Calculated properties

Task: estimate the r2SCAN with semicore states result for an O atom (bonded to 1 In, 1 Ga and 1 Zn at 1.86 to 2.15 Å) in amorphous In-Ga-Zn-O (In:Ga:Zn = 1:3:6) (defect-free, melt-quenched sample 1) (remark: such values missed their lab check; a learned potential made the glass).
Answer: NQCC C_Q for ¹⁷O 4.05 MHz

Task: estimate the HSE06-D3(BJ)//r2SCAN+rVV10 result for the etch step Br2(g) → Br (on 1 Al) + Br (on 1 O) (Br2 breaking its Br-Br bond) on adsorbate-free (0001) surface of alpha-phase Al2O3 (1.37 nm² supercell) (remark: not checked against measurements).
Answer: binding energy of the reactant to the surface (negative if bound) -0.74 eV and ΔE_rxn from isolated reactants to product -0.70 eV